First-principles data

- K3PbIn3I8 in R-3m, rhombohedral: r2SCAN+rVV10 potassium 3p occupation number per atom 6.0, barycentre of the filled part of the K 3p band referenced to the valence band edge E_v -13.40 eV, lead 6s occupation number per atom 2.0, barycentre of the filled part of the Pb 6s band referenced to the valence band edge E_v -7.35 eV, lead 6p occupation number per atom 1.6, indium 5s occupation number per atom 2.0
- SrCaLa2Co in P4/mmm, tetragonal: DFT-r2SCAN lanthanum 5d occupation number per atom 2.5, occupied La 5d band center relative to the Fermi level -1.30 eV, lanthanum 4f occupation number per atom 0.2, occupied La 4f band center relative to the Fermi level -1.09 eV, cobalt 3d occupation number per atom 8.0, occupied Co 3d band center relative to the Fermi level -1.53 eV
- NiFe2Br8 in C2/m: r2SCAN+U+rVV10 nickel 3d occupation number per atom 8.3, barycentre of the filled part of the Ni 3d band referenced to the valence band edge E_v -3.44 eV, iron 3d occupation number per atom 5.9, barycentre of the filled part of the Fe 3d band referenced to the valence band edge E_v -5.43 eV, bromine 4p occupation number per atom 5.4, barycentre of the filled part of the Br 4p band referenced to the valence band edge E_v -1.60 eV
- Sr3Ta2O2N4 in I4/mmm, tetragonal: DFT-r2SCAN tantalum 5d occupation number per atom 2.7, occupied Ta 5d band center relative to the Fermi level -4.69 eV, oxygen 2p occupation number per atom 5.1, occupied O 2p band center relative to the Fermi level -5.54 eV, nitrogen 2p occupation number per atom 4.4, occupied N 2p band center relative to the Fermi level -3.12 eV